Computed values

| Crystal | System | Theory | Remark | Core-level C 1s binding-energy shift relative to C bonded to 3 H and N in gaseous Hf(NMe2)4, a mean over 8 such atoms [eV] |
|---|---|---|---|---|
| α-cristobalite SiO2(101) with 4.9 single silanols per nm² | C atom (in C6H19HfInN3O2; bonded to 3 H and N; 1.3 Å above the adsorbate-free surface's top heavy atom) of the adsorbed product of the step In-O-H* + Hf(NMe2)4 → In-O-Hf(NMe2)3* + HNMe2 (earlier: InMe3 binds at O-H and loses Me as CH4, then H2O replaces the grafted group's Me with OH, releasing CH4 (twice)), coverage 0.61 per nm² | PBEsol ΔSCF on r²SCAN+rVV10 geometries | not checked against measurements; the product may have lower forms | -0.06 |